WV₄ (space group I4/m) by WC (remark: doubtful: it includes the strain energy of another functional's geometry) → formation energy -0.03 eV atom⁻¹
ordered Ta₃Al₀.₅Ga₀.₅ (space group Amm2), 1 + 1 superlattice by rSCAN → formation energy -0.18 eV atom⁻¹
Pd₂Pb₂SeS (space group P2₁), 4 + 4 superlattice by DFT-PBEsol → formation energy -0.37 eV atom⁻¹
BaPtInGe₂ (space group I4mm) by DFT-HSE06 → formation energy -0.66 eV atom⁻¹
L10 VRh by DFT (LDA) (remark: doubtful: it includes the strain energy of another functional's geometry) → formation energy -0.36 eV atom⁻¹
Ta₄CoNi (space group Cmme), 1 + 1 superlattice by DFT-PBEsol → formation energy -0.26 eV atom⁻¹
PtNi₃ (space group P6₃/mmc) by DFT-PBEsol → formation energy -0.04 eV atom⁻¹
ordered Mg₀.₅Cd₀.₅Se (space group I-42d) by rSCAN → formation energy -1.11 eV atom⁻¹
Mn2C (space group I4/mcm) by DFT-r2SCAN (remark: doubtful: it includes the strain energy of another functional's geometry) → formation energy 0.36 eV atom⁻¹
Sr₄SeSTe₂ (space group Pmm2) by MS1 (remark: doubtful: it includes the strain energy of another functional's geometry) → formation energy -2.03 eV atom⁻¹
Ba₃Sr₃Sn₂O₂ (space group R-3m), 1 + 1 superlattice by DFT-PBEsol → formation energy -1.54 eV atom⁻¹
Ge₂HfZrO₆ (space group Pm), 1 + 1 superlattice by DFT-HSE06 → formation energy -2.58 eV atom⁻¹
Hg₄SrBiAs (space group R3m), 1 + 1 superlattice by DFT-r2SCAN → formation energy -0.21 eV atom⁻¹
Cu₂Al (space group Pnma) by DFT-r2SCAN (remark: doubtful: it includes the strain energy of another functional's geometry) → formation energy -0.21 eV atom⁻¹; vs lab value: Cu2Al (phase not stated): formation enthalpy -16.5 kcal/mol (298 K)
FeCoZnSi (space group Pmma), 2 + 2 superlattice by PET-OMat-S (machine-learned potential) → formation energy -0.28 eV atom⁻¹
Bi₂Se₂ICl (space group P3m1), 1 + 1 superlattice by HSE06+D3(BJ) → formation energy -0.66 eV atom⁻¹